Calculated properties

Within PET-OMAD-S (machine-learned potential), InTi2 in No. 194 is found to have an atomic volume of 17.9 A^3/atom. Within SevenNet-l3i5 (machine-learned potential), InNaCs2Br4 in No. 10 (remark: without LO-TO splitting) is found to have a highest-frequency Γ mode without LO–TO splitting of 98 cm^-1. PtMo3NbTa3 in No. 47 was studied in r2SCAN, where its average distance between Ta and its 8 nearest neighbours equals 2.778 Å. Within PBEsol, Pd2LaB2C in No. 139 is found to have a ρλ product along [001] of 16.54 10⁻¹⁶ Ω m². PbZr3O8 in No. 21 was studied in r2SCAN, where its maximum zone-centre phonon frequency ω_max of the modelled cell equals 758.2 cm^-1 and its energy relative to the composition-weighted average of PbO2 and ZrO2 in their I41/amd forms equals 16.41 meV atom⁻¹. CoIrYSi2 in No. 119 was studied in PBEsol, where its DOS near E_F (about ±0.2 eV) equals 0.419 states/eV per atom, its shear modulus (VRH average) equals 103.8 GPa, its VRH Young's modulus equals 259.6 GPa, its stiffness matrix element C11 equals 289.6 GPa, its stiffness matrix element C12 equals 128.9 GPa and its stiffness matrix element C13 equals 107.7 GPa. CaSr3Se8 in No. 3 (+2.4% [001] uniaxial strain) was studied in PET-MAD-S 1.6+D3(BJ) (machine-learned potential) (remark: without LO-TO splitting), where its highest-frequency Γ mode without LO–TO splitting equals 255 cm^-1. InAl2P3 in No. 182 (-3.6% (10-10) biaxial strain, out-of-plane dimension fixed) was studied in GFN1-xTB (tight binding) (remark: without LO-TO splitting), where its highest-frequency Γ mode without LO–TO splitting equals 354 cm^-1.